Relaxed structures from a DFT study of cleavage through a sheet of Mn on Ti sites in the (100) plane of TiN (Fm-3m); 2.79 Mn per nm² or 1 per 4 primitive cells of the plane, neutral cell, cut between atomic planes 2.12 Å apart, with Ti and N outermost on both sides

They can include metastable forms, forms that only their symmetry keeps from distorting, and reference structures, such as a clean host or a free molecule. Many lattices were held, and may come from another functional. Learned potentials proposed many of the starting structures, and made any amorphous part.

A slab (1 Mn, 24 N and 23 Ti atoms, net moment 4.2 μB), relaxed in r2SCAN with the first 16 atoms held:
48
Lattice="5.9841 0 0 0 5.9841 0 0 0 23.1" pbc="T T F"
Ti 0.001 -0.001 10.481
Ti 2.993 -0.001 10.481
N 1.497 1.495 10.481
N 4.489 1.495 10.481
Ti 0.001 2.992 10.481
Ti 2.993 2.992 10.481
N 1.497 4.488 10.481
N 4.489 4.488 10.481
N 0.001 -0.001 12.597
N 2.993 -0.001 12.597
Ti 1.497 1.495 12.597
Ti 4.489 1.495 12.597
N 0.001 2.992 12.597
N 2.993 2.992 12.597
Ti 1.497 4.488 12.597
Ti 4.489 4.488 12.597
N 1.497 1.495 6.209
N 4.489 1.495 6.194
N 1.497 4.488 6.194
N 4.489 4.488 6.214
Ti 0.002 0 6.371
Ti 2.992 0 6.371
Ti 0.002 2.99 6.371
Ti 2.992 2.99 6.371
N 0.001 0 8.359
N 2.993 0 8.359
Ti 1.497 1.495 8.387
Ti 4.489 1.495 8.37
N 0.001 2.991 8.359
N 2.993 2.991 8.359
Ti 1.497 4.488 8.37
Ti 4.489 4.488 8.391
N 1.497 1.495 14.738
N 4.489 1.495 14.724
Ti 3.018 3.017 14.698
Ti 5.959 3.017 14.698
N 1.497 4.488 14.724
N 4.489 4.488 14.71
Ti 3.018 5.958 14.698
Ti 5.959 5.958 14.698
Ti 1.497 1.495 16.704
Ti 4.489 1.495 16.698
Ti 1.497 4.488 16.698
N 0.037 0.036 16.852
N 2.956 0.036 16.852
N 0.037 2.955 16.852
N 2.956 2.955 16.852
Mn 4.489 4.488 16.942

A periodic cell of the crystal with a sheet of the guest (MnTi23N24, net moment 3.8 μB), relaxed in r2SCAN:
{"group": "P4/mmm", "cell": {"a": 5.984, "c": 12.742}, "sites": [["Mn", "1d", 0.5, 0.5, 0.5], ["N", "1a", 0, 0, 0], ["N", "1c", 0.5, 0.5, 0], ["N", "2f", 0, 0.5, 0], ["N", "2g", 0, 0, 0.3342], ["N", "2h", 0.5, 0.5, 0.3296], ["N", "4i", 0, 0.5, 0.3336], ["N", "4k", 0.2463, 0.2463, 0.5], ["N", "8r", 0.25, 0.25, 0.1666], ["Ti", "1b", 0, 0, 0.5], ["Ti", "2e", 0, 0.5, 0.5], ["Ti", "2g", 0, 0, 0.1681], ["Ti", "2h", 0.5, 0.5, 0.1641], ["Ti", "4i", 0, 0.5, 0.167], ["Ti", "4j", 0.2504, 0.2504, 0], ["Ti", "8r", 0.2497, 0.2497, 0.3336]]}
